First-principles data

Compound	Space group	System	Functional	Remark	Result
Cr3N2	-	(0001) film, about 7 Å thick, with O for the outermost N	TM	-	density of states N(E) averaged over approximately E_F ± 0.2 eV 1.024 states/eV per atom
LaPt3Al2	Cmcm	neutral La vacancy defect (Vac_La), 24-atom cell	DFT-r2SCAN	-	density of states N(E) averaged over approximately E_F ± 0.4 eV 0.363 states/eV per atom
perovskite LiNiH3	-	N replacing H (N_H), 1 in 24	DFT-r2SCAN	doubtful	substitutional energy 1.91 eV
Cu3Au-type Pt3In	-	Y replacing In (Y_In), 1 in 8	rMS-RPBEl	-	density of states N(E) averaged over approximately E_F ± 0.4 eV 0.666 states/eV per atom
In4AlP3Sb2	I-4m2	Ga substituting for In (next to 4 P), 1 in 12	DFT-HSE06	-	cell parameter a 4.279 Å; lattice constant c 30.24 Å; doped-site bond distance d_avg, averaged over the 4 nearest neighbours 2.427 Å; volume change per atom -1.477 %
Pt4Cu3Sn	I4/mmm	(100)-oriented surface, 10.0 Å film	optB88-vdW	-	E_vac − E_F 5.12 eV
Ru2SbAsS2	P2_1	-	DFT-PBEsol	-	E_form -0.52 eV per atom
ordered Cd0.6Zn0.4Se0.2Te0.8	Imm2	(010)-oriented surface, 8.8 Å film	SOGGA	doubtful: it includes the strain energy of another functional's geometry	surface formation energy 0.30 J/m2
Ti2Nb5Mo	I4/mmm	Hf replacing Nb (Hf_Nb) (14-fold site), 1 in 20	r²SCAN+SOC	-	density of states N(E) averaged over approximately E_F ± 0.4 eV 1.383 states/eV per atom
ZrIrCu	Cmcm	(100) surface, 8.4 Å film	HSE03	-	density of states N(E) averaged over approximately E_F ± 0.2 eV 0.511 states/eV per atom
manganese hexafluorotitanate	Fm-3m	-	DFT-PBEsol	-	maximum spin magnetic moment on a single atom 4.304 Bohr magnetons
Sc4CS3	I4/mmm	(100) surface, 12.6 Å film	DFT-r2SCAN	-	density of states N(E) averaged over approximately E_F ± 0.2 eV 0.427 states/eV per atom
MgPb2Sn2S5	R3m	(11-20)-oriented surface, 4.0 Å film	DFT-PBEsol	-	EA 3.06 eV
Ir2CoNi	-	slab cut parallel to the (100) plane, about 7 Å thick, with Pt for the outermost Co	PBEsol+DMFT	-	largest paramagnetic-state d-shell local moment at long times 0.425 Bohr magnetons; maximum instantaneous local moment of a d shell 1.534 Bohr magnetons; quasiparticle mass enhancement factor m*/m_b 1.337
Ag7Al3	Pmm2	(110)-oriented surface, 9.4 Å film	DFT-r2SCAN	-	density of states N(E) averaged over approximately E_F ± 0.2 eV 0.298 states/eV per atom
MoRu2Ni	P4/mmm	Fe replacing Ru (Fe_Ru), 1 in 16	r²SCAN+rVV10	-	substitutional energy 0.19 eV
Te4O9	R-3	Ir replacing Te (Ir_Te) (6-fold site), 1 in 16	r²SCAN+rVV10	doubtful	maximum spin magnetic moment on a single atom 1.214 Bohr magnetons
YbCu2Si2	-	slab cut parallel to the (100) plane, about 8 Å thick, with Pt for the outermost Cu	DFT-PBEsol	doubtful	density of states N(E) averaged over approximately E_F ± 0.2 eV 1.437 states/eV per atom
HfZrCS	R3m	neutral C vacancy defect (Vac_C), 28-atom cell, from the pure elements	DFT-PBEsol	-	formation energy 3.43 eV
Cu4Zn5	I4/mmm	(100)-oriented surface, 7.9 Å film	DFT-PBEsol	-	surface formation energy 1.67 J/m2
ZnTaVO6	Cm	-	DFT-r2SCAN	doubtful	lattice constant c 6.507 Å; conventional unit cell angle β 113.3 degrees
LaZnIn	P6_3mc	Ge replacing In (Ge_In), 1 in 8	r²SCAN+SOC	doubtful: it includes the strain energy of another functional's geometry	substitutional energy -0.12 eV
PtNi3B2	Fmm2	-	MS-B86bl	-	density of states N(E) averaged over approximately E_F ± 0.4 eV 0.599 states/eV per atom
Cu2InSn	Pmmn	(100)-oriented surface, 6.1 Å film	DFT (LDA)	doubtful	density of states N(E) averaged over approximately E_F ± 0.2 eV 0.372 states/eV per atom